First-principles data

With DFT-PBEsol, we obtain for tetragonal CrCo8 (I4/mmm) (remark: doubtful) a formation enthalpy of 0.03 eV per atom.
With optB86b-vdW, we obtain for trigonal Rh7Co2 (P-31m) (remark: not the ground state; doubtful: it includes the strain energy of another functional's geometry) a formation enthalpy of 0.06 eV per atom.
Calculations on triclinic Pb2Sn2S3Te (P-1) with r2SCAN+rVV10 yield a formation enthalpy of -0.52 eV per atom.
With DFT-HSE06, we obtain for tetragonal TaPt (P4/mmm) (remark: doubtful: it includes the strain energy of another functional's geometry) a formation enthalpy of -0.77 eV per atom.
Calculations on Ag3Cu7 (P4/mmm) with r2SCAN+rVV10 yield a formation enthalpy of 0.05 eV per atom.
With DFT-PBEsol, we obtain for cubic ScTiIrNi (F-43m) a formation enthalpy of -0.68 eV per atom.
With DFT-r2SCAN, we obtain for monoclinic CdIn4Sn4 (Cm) a formation enthalpy of 0.11 eV per atom.
With DFT-r2SCAN, we obtain for monoclinic Ru2Si (C2/m) a formation enthalpy of -0.38 eV per atom.
Calculations on orthorhombic CdHg2S3 (Cmc2_1) with DFT-PBEsol yield a formation enthalpy of -0.34 eV per atom.
Calculations on monoclinic Mn3Fe3Sn2 (Pm) with DFT-PBEsol yield a formation enthalpy of 0.05 eV per atom.
With HSE06+D3(BJ), we obtain for monoclinic TaW2MoSe8 (Cm) (remark: doubtful: it includes the strain energy of another functional's geometry) a formation enthalpy of -0.71 eV per atom.
With MS-B86bl, we obtain for Bi3CuGeSe7 (P63) (remark: doubtful: it includes the strain energy of another functional's geometry) a formation enthalpy of -0.21 eV per atom.
With AM05, we obtain for monoclinic Sc6As2Se3S (C2) (remark: doubtful: it includes the strain energy of another functional's geometry) a formation enthalpy of -1.62 eV per atom.
With DFT (LDA), we obtain for SrCaAg2 (P4/mmm) (remark: doubtful: it includes the strain energy of another functional's geometry) a formation enthalpy of -0.29 eV per atom.
Calculations on monoclinic Hf2TiSe2Te4 (C2/m) with HSE06+D3(BJ) (remark: doubtful: it includes the strain energy of another functional's geometry) yield a formation enthalpy of -1.06 eV per atom.
Calculations on tetragonal Zr4CoAg (P4/mmm) with DFT-PBEsol yield a formation enthalpy of -0.17 eV per atom.
Calculations on triclinic BaSiTe3 (P-1) with DFT (LDA) (remark: doubtful: it includes the strain energy of another functional's geometry) yield a formation enthalpy of -0.70 eV per atom.
With DFT-PBEsol, we obtain for hexagonal LaPdAs (P6_3/mmc) a formation enthalpy of -1.25 eV per atom.
Calculations on triclinic InGa3Al2AsSb5 (P1) with DFT-PBEsol yield a formation enthalpy of -0.13 eV per atom.
With DFT-r2SCAN, we obtain for orthorhombic Fe4CoNiSn6 (Immm) (remark: doubtful) a formation enthalpy of 0.06 eV per atom.
With optB88-vdW, we obtain for tetragonal TaTiWMo5 (P4_2/mmc) (remark: doubtful: it includes the strain energy of another functional's geometry) a formation enthalpy of -0.13 eV per atom.
Calculations on triclinic HfZrTa4Al2C8 (P1) with DFT-PBEsol yield a formation enthalpy of -0.49 eV per atom.
With r2SCAN+SOC, we obtain for monoclinic ScHf2Zn9 (C2/m) (remark: doubtful: it includes the strain energy of another functional's geometry) a formation enthalpy of -0.27 eV per atom.
With WC, we obtain for monoclinic AuSn4Sb (C2/c) (remark: doubtful: it includes the strain energy of another functional's geometry) a formation enthalpy of -0.02 eV per atom.
Calculations on a two-dimensional structure of monoclinic Cu2ZrS3 (P2_1/m) (1 layer) with DFT (LDA) (remark: doubtful: it includes the strain energy of another functional's geometry) yield a formation enthalpy of -0.91 eV per atom.
Calculations on Sr2Cu2ScAlN2 (Imma) with DFT-r2SCAN yield a formation enthalpy of -0.58 eV per atom.
With DFT-HSE06, we obtain for hexagonal Ti4C2GeSn (P-6m2) (remark: doubtful: it includes the strain energy of another functional's geometry) a formation enthalpy of -0.88 eV per atom.
With DFT-r2SCAN, we obtain for monoclinic VFe5S8 (Pm) a formation enthalpy of -0.39 eV per atom.
With DFT-PBEsol, we obtain for Ba4Ag8SnBiAs6 (I-42m) a formation enthalpy of -0.50 eV per atom.
Calculations on rhombohedral CaLaY2In8 (R3m) with mBEEF (remark: doubtful: it includes the strain energy of another functional's geometry) yield a formation enthalpy of -0.51 eV per atom.
Calculations on orthorhombic Ga2AlP3 (C222) with PET-OMAD-S (machine-learned potential) yield a formation enthalpy of -0.45 eV per atom.
Calculations on orthorhombic Ca2MgTe2S (Immm) with DFT-r2SCAN yield a formation enthalpy of -1.73 eV per atom.